Calculated properties

## ZnGa4Bi (C2/m, monoclinic)
r²SCAN results
plasma frequency: 3.20 eV
rms Fermi velocity: 6.64 ×10⁵ m/s
resistivity times mean free path: 34.7 ×10⁻¹⁶ Ω m²
lowest plasma frequency: 2.51 eV
highest plasma frequency: 3.54 eV
resistivity times mean free path along best axis: 27.4 ×10⁻¹⁶ Ω m²

## YNi5P2 (Immm, orthorhombic)
r²SCAN results
plasma frequency: 3.16 eV
rms Fermi velocity: 2.59 ×10⁵ m/s
resistivity times mean free path: 14.8 ×10⁻¹⁶ Ω m²
lowest plasma frequency: 2.88 eV
highest plasma frequency: 3.45 eV
resistivity times mean free path along best axis: 12.9 ×10⁻¹⁶ Ω m²

## SrMg5Ga2 (Immm, orthorhombic)
r²SCAN results
plasma frequency: 4.49 eV
rms Fermi velocity: 6.91 ×10⁵ m/s
resistivity times mean free path: 17.7 ×10⁻¹⁶ Ω m²
lowest plasma frequency: 4.33 eV
highest plasma frequency: 4.63 eV
resistivity times mean free path along best axis: 16.4 ×10⁻¹⁶ Ω m²

## NdAu2Ge2 (I4/mmm, tetragonal)
r²SCAN results
plasma frequency: 5.20 eV
rms Fermi velocity: 9.29 ×10⁵ m/s
resistivity times mean free path: 17.2 ×10⁻¹⁶ Ω m²
lowest plasma frequency: 5.04 eV
highest plasma frequency: 5.52 eV
resistivity times mean free path along best axis: 15.0 ×10⁻¹⁶ Ω m²

## Ni7Pd5 (C2/m, monoclinic)
r²SCAN results
plasma frequency: 5.26 eV
rms Fermi velocity: 3.83 ×10⁵ m/s
resistivity times mean free path: 9.45 ×10⁻¹⁶ Ω m²
lowest plasma frequency: 4.46 eV
highest plasma frequency: 6.19 eV
resistivity times mean free path along best axis: 6.25 ×10⁻¹⁶ Ω m²

## Mg2CuIn8 (P4/mmm, tetragonal)
r²SCAN results
plasma frequency: 7.66 eV
rms Fermi velocity: 11.5 ×10⁵ m/s
resistivity times mean free path: 10.1 ×10⁻¹⁶ Ω m²
lowest plasma frequency: 7.59 eV
highest plasma frequency: 7.69 eV
resistivity times mean free path along best axis: 10.0 ×10⁻¹⁶ Ω m²

## Nb2RhPd (P4/mmm, tetragonal)
r²SCAN results
plasma frequency: 6.60 eV
rms Fermi velocity: 5.56 ×10⁵ m/s
resistivity times mean free path: 6.92 ×10⁻¹⁶ Ω m²
lowest plasma frequency: 6.43 eV
highest plasma frequency: 6.94 eV
resistivity times mean free path along best axis: 6.37 ×10⁻¹⁶ Ω m²

## Sc6InS4 (Cmcm, orthorhombic)
r²SCAN results
plasma frequency: 2.20 eV
rms Fermi velocity: 2.61 ×10⁵ m/s
resistivity times mean free path: 29.9 ×10⁻¹⁶ Ω m²
lowest plasma frequency: 1.64 eV
highest plasma frequency: 2.58 eV
resistivity times mean free path along best axis: 22.3 ×10⁻¹⁶ Ω m²

## NbNiB (Cmcm, orthorhombic)
r²SCAN results
plasma frequency: 3.32 eV
rms Fermi velocity: 3.37 ×10⁵ m/s
resistivity times mean free path: 16.4 ×10⁻¹⁶ Ω m²
lowest plasma frequency: 2.32 eV
highest plasma frequency: 3.85 eV
resistivity times mean free path along best axis: 11.8 ×10⁻¹⁶ Ω m²

## Rh8Pt2Sn (C2/m, monoclinic)
r²SCAN results
plasma frequency: 3.79 eV
rms Fermi velocity: 2.54 ×10⁵ m/s
resistivity times mean free path: 9.50 ×10⁻¹⁶ Ω m²
lowest plasma frequency: 3.33 eV
highest plasma frequency: 4.30 eV
resistivity times mean free path along best axis: 7.32 ×10⁻¹⁶ Ω m²

## PuPtIn (P-62m, hexagonal)
r²SCAN results
plasma frequency: 1.73 eV
rms Fermi velocity: 1.60 ×10⁵ m/s
resistivity times mean free path: 30.5 ×10⁻¹⁶ Ω m²
lowest plasma frequency: 1.42 eV
highest plasma frequency: 2.21 eV
resistivity times mean free path along best axis: 20.6 ×10⁻¹⁶ Ω m²

## La4FeAg (C2/c)
r²SCAN results
plasma frequency: 1.80 eV
rms Fermi velocity: 2.07 ×10⁵ m/s
resistivity times mean free path: 34.5 ×10⁻¹⁶ Ω m²
lowest plasma frequency: 1.68 eV
highest plasma frequency: 1.96 eV
resistivity times mean free path along best axis: 30.4 ×10⁻¹⁶ Ω m²

## CoNi7Si8 (P-1, triclinic)
r²SCAN results
plasma frequency: 3.87 eV
rms Fermi velocity: 5.23 ×10⁵ m/s
resistivity times mean free path: 18.6 ×10⁻¹⁶ Ω m²
lowest plasma frequency: 3.55 eV
highest plasma frequency: 4.30 eV
resistivity times mean free path along best axis: 16.6 ×10⁻¹⁶ Ω m²

## Mg3ZnGa2 (Ibam, orthorhombic)
r²SCAN results
plasma frequency: 5.95 eV
rms Fermi velocity: 9.42 ×10⁵ m/s
resistivity times mean free path: 14.2 ×10⁻¹⁶ Ω m²
lowest plasma frequency: 4.40 eV
highest plasma frequency: 6.77 eV
resistivity times mean free path along best axis: 11.6 ×10⁻¹⁶ Ω m²

## NbAu8Al2 (C2/m, monoclinic)
r²SCAN results
plasma frequency: 4.40 eV
rms Fermi velocity: 5.62 ×10⁵ m/s
resistivity times mean free path: 15.3 ×10⁻¹⁶ Ω m²
lowest plasma frequency: 3.58 eV
highest plasma frequency: 5.19 eV
resistivity times mean free path along best axis: 10.9 ×10⁻¹⁶ Ω m²

## Li2PaWO6 (P-1)
r²SCAN results
plasma frequency: 0.24 eV
rms Fermi velocity: 0.88 ×10⁵ m/s
resistivity times mean free path: 791 ×10⁻¹⁶ Ω m²
lowest plasma frequency: 0.19 eV
highest plasma frequency: 0.28 eV
resistivity times mean free path along best axis: 583 ×10⁻¹⁶ Ω m²

## bcc La
r²SCAN results
plasma frequency: 4.90 eV
rms Fermi velocity: 5.02 ×10⁵ m/s
resistivity times mean free path: 10.8 ×10⁻¹⁶ Ω m²
spin polarisation of current: 14 %

## BaPd4Sn2 (I4/mcm)
r²SCAN results
plasma frequency: 3.90 eV
rms Fermi velocity: 5.14 ×10⁵ m/s
resistivity times mean free path: 18.1 ×10⁻¹⁶ Ω m²
lowest plasma frequency: 3.76 eV
highest plasma frequency: 4.17 eV
resistivity times mean free path along best axis: 14.6 ×10⁻¹⁶ Ω m²

## CoPd4Pt3 (C2/m, monoclinic)
r²SCAN results
plasma frequency: 5.26 eV
rms Fermi velocity: 3.99 ×10⁵ m/s
resistivity times mean free path: 8.43 ×10⁻¹⁶ Ω m²
lowest plasma frequency: 3.84 eV
highest plasma frequency: 6.32 eV
resistivity times mean free path along best axis: 5.81 ×10⁻¹⁶ Ω m²

## Y2Pd4GaGe3 (P-4m2)
r²SCAN results
plasma frequency: 4.82 eV
rms Fermi velocity: 5.74 ×10⁵ m/s
resistivity times mean free path: 12.8 ×10⁻¹⁶ Ω m²
lowest plasma frequency: 3.87 eV
highest plasma frequency: 5.23 eV
resistivity times mean free path along best axis: 10.9 ×10⁻¹⁶ Ω m²

## TiWMn2 (Fm-3m, cubic)
r²SCAN results
plasma frequency: 3.66 eV
rms Fermi velocity: 5.13 ×10⁵ m/s
resistivity times mean free path: 20.3 ×10⁻¹⁶ Ω m²

## Y3PtGa3Si2 (P-62m, hexagonal)
r²SCAN results
plasma frequency: 3.47 eV
rms Fermi velocity: 4.72 ×10⁵ m/s
resistivity times mean free path: 20.8 ×10⁻¹⁶ Ω m²
lowest plasma frequency: 3.21 eV
highest plasma frequency: 3.59 eV
resistivity times mean free path along best axis: 20.0 ×10⁻¹⁶ Ω m²

## Ru2HfSb (P4/mmm, tetragonal)
r²SCAN results
plasma frequency: 3.78 eV
rms Fermi velocity: 5.03 ×10⁵ m/s
resistivity times mean free path: 19.8 ×10⁻¹⁶ Ω m²
lowest plasma frequency: 2.75 eV
highest plasma frequency: 5.27 eV
resistivity times mean free path along best axis: 10.2 ×10⁻¹⁶ Ω m²

## Ca2Zn4Ga3Al (P-4m2, tetragonal)
r²SCAN results
plasma frequency: 5.99 eV
rms Fermi velocity: 8.77 ×10⁵ m/s
resistivity times mean free path: 12.4 ×10⁻¹⁶ Ω m²
lowest plasma frequency: 5.54 eV
highest plasma frequency: 6.20 eV
resistivity times mean free path along best axis: 11.5 ×10⁻¹⁶ Ω m²